Calculated properties

Q: What does r²SCAN+rVV10 on r²SCAN geometries give for one impact of a neutral 15 eV Ar atom on Si(100)-(2×1), with one F on each dimer atom (incident along the normal, aimed at a point 0.1 Å from the highest Si atom, on a line that passes 0.59 Å from F 1.5 Å above the top and 0.10 Å from Si at the top, slab at 0 K) (remark: not checked against measurements; one trajectory, not a mean)?
A: The permanent energy change of the relaxed substrate and any sputtered or scattered species at rest, referenced to the unbombarded substrate and free projectile is 2.79 eV.

Task: estimate the RPBE on r²SCAN geometries result for one impact of a neutral 25 eV Ar atom on adsorbate-free monoclinic HfO2(-111) (incident along the normal, aimed at a point 0.1 Å from the highest atom, which is O, on a line that passes 0.10 Å from O at the top and 1.82 Å from Hf 0.9 Å below the top, slab at 0 K) (remark: not checked against measurements; one trajectory, not a mean).
Answer: permanent energy change of the relaxed substrate and any sputtered or scattered species at rest, referenced to the unbombarded substrate and free projectile 2.46 eV